First-principles data

B3LYP-D4/C-PCM gives TS2 for the aqueous H2O2 oxidation of the Al-P bond in the Al(OH)2(H2O)-PH2 cluster model of AlP (3 further explicit waters, etchant at 1 mol/L, multistep oxidation; at this point: Al-O forms) a r(Al–P_leaving) of 2.499 Å, a magnitude of the imaginary wavenumber of 80 cm^-1, a d(Al–O) of the forming bond of 2.747 Å and an entering group–reaction centre–leaving group angle of 173 °.